Simulation summary

Crystal, Functional, Remark, Rate per path of hopping on the terrace (25 °C) [s⁻¹], Rate per path of hopping on the terrace (100 °C) [s⁻¹], Rate per path of hopping on the terrace (250 °C) [s⁻¹], Rate per path of hopping on the terrace (400 °C) [s⁻¹]
a single Pt adatom at a close-packed step of Cu(100), transition-state theory on PBEsol with r2SCAN+rVV10's prefactor, the same calculation in r2SCAN+rVV10 missed its lab check on barriers, 1.2e-05, 0.035, 330, 53000